Simulation summary

Calculations on RaGa2O4 (space group P6_322) with DFT (r2SCAN) yield an effective hole mass parallel to the ab plane of 20 m0 and an effective hole mass along the crystallographic c axis of 3.6 m0. With r2SCAN+rVV10, we obtain for Ruddlesden-Popper Ba3Zr2S7 (space group I4/mmm) an effective hole mass parallel to the ab plane of 1.6 m0 and an effective hole mass along the crystallographic c axis of 0.74 m0. Calculations on LiInZrBr6 (space group P-31c) with r2SCAN+rVV10 yield an effective hole mass parallel to the ab plane of 0.72 m0 and an effective hole mass along the crystallographic c axis of 0.59 m0. Calculations on tetragonal BiCoO3 (space group P4mm) with r2SCAN+U yield an effective hole mass parallel to the ab plane of 0.95 m0 and an effective hole mass along the crystallographic c axis of 5.2 m0. With r2SCAN+rVV10, we obtain for Na2DyTmSe4 (space group P2/m) an a-axis hole mass m_h,a of 0.52 m0, an effective hole mass parallel to b of 0.52 m0 and an effective mass of holes along c* of 3.0 m0. Calculations on GaC3NH12 (space group R3m) with r2SCAN+rVV10 yield an effective hole mass parallel to the ab plane of 3.0 m0 and an effective hole mass along the crystallographic c axis of 3.3 m0. Calculations on KLiPdF5 (space group C2/c) with DFT (r2SCAN) yield a m_h* along [101] of 0.21 m0 and an effective hole mass parallel to b of 49 m0. Calculations on LaSc3(BO3)4 (space group C2/c) with DFT (r2SCAN) yield an effective hole mass parallel to b of 1.6 m0, a m* of holes at 2° from the a-axis of 3.1 m0 and a hole effective mass at 2° from the normal to the ab plane of 6.2 m0. With r2SCAN+rVV10, we obtain for C5H12N2S (space group C2/c) an effective hole mass parallel to b of 1.0 m0, a hole effective mass along a direction 4° from [101] of 1.5 m0 and a m* of holes at 25° from the a-axis of 8.9 m0. Calculations on Cs2TeO2F4 (space group C2/m) with DFT (r2SCAN) yield an effective hole mass parallel to b of 2.9 m0 and a hole effective mass along a direction 18° from [101] of 9.8 m0. With r2SCAN+rVV10, we obtain for C12H10Dy2O16 (space group P-1) a m* of holes at 11° from the a-axis of 2.2 m0 and a hole effective mass along a direction 5° from [111] of 6.2 m0. Calculations on PbC12N4H10Br2 (space group P-1) with r2SCAN+rVV10 yield a m* of holes at 15° from the normal to (100) of 1.6 m0, a hole effective mass along a direction 18° from [1−1−1] of 3.6 m0 and a hole effective mass along a direction 12° from [01−1] of 11 m0. With DFT (r2SCAN), we obtain for Rb2Bi2O5 (space group P1) a hole effective mass along a direction 6° from [1−10] of 6.3 m0, a hole effective mass along a direction 15° from [110] of 12 m0 and a hole effective mass at 11° from the normal to the ab plane of 30 m0. Calculations on CsSbTeO6 (space group Imma) with DFT (r2SCAN) yield an a-axis hole mass m_h,a of 1.6 m0, an effective hole mass along the crystallographic c axis of 3.1 m0 and an effective hole mass parallel to b of 6.3 m0. Calculations on BaZn(SeO3)2 (space group P2_1/c) with DFT (r2SCAN) yield an effective hole mass parallel to b of 2.7 m0, a hole effective mass at 15° from the normal to the ab plane of 4.0 m0 and a m* of holes at 15° from the a-axis of 12 m0. With DFT (r2SCAN), we obtain for Gd6MgSi2S14 (space group P3) an effective hole mass parallel to the ab plane of 2.9 m0 and an effective hole mass along the crystallographic c axis of 0.84 m0. Calculations on SrAg2SiSe2S2 (space group C2) with DFT (r2SCAN) yield an effective hole mass parallel to b of 0.31 m0, a hole effective mass at 14° from the c axis of 0.35 m0 and a m* of holes at 14° from the normal to (100) of 0.75 m0. Calculations on KC2N2I (space group C2/m) with r2SCAN+rVV10 yield an effective hole mass parallel to b of 0.81 m0, a m* of holes at 3° from the a-axis of 2.9 m0 and a hole effective mass at 3° from the normal to the ab plane of 36 m0. With r2SCAN+rVV10, we obtain for AgIn2Te3At (space group Cm) an effective hole mass parallel to b of 0.21 m0, a hole effective mass at 3° from the normal to the ab plane of 1.2 m0 and a m* of holes at 3° from the a-axis of 16 m0. With r2SCAN+rVV10, we obtain for Tl3PrNd2Se6 (space group C2/m) an effective mass of holes along c* of 0.19 m0, an a-axis hole mass m_h,a of 0.38 m0 and an effective hole mass parallel to b of 0.38 m0. With r2SCAN+U+rVV10, we obtain for CsCuVCl6 (space group C2) a m* of holes at 6° from the a-axis of 11 m0. Calculations on Li3ReH8 (space group Cm) with DFT (r2SCAN) yield a m* of holes at 11° from the a-axis of 2.0 m0, an effective hole mass parallel to b of 4.4 m0 and a hole effective mass at 11° from the normal to the ab plane of 14 m0. With DFT (r2SCAN), we obtain for AgAs3S5 (space group C2/m) a m* of holes at 2° from the a-axis of 0.42 m0, an effective hole mass parallel to b of 0.57 m0 and a hole effective mass at 2° from the normal to the ab plane of 1.4 m0. Calculations on K4Y3InS8 (space group R-3m) with r2SCAN+rVV10 yield an effective hole mass parallel to the ab plane of 0.77 m0 and an effective hole mass along the crystallographic c axis of 4.0 m0.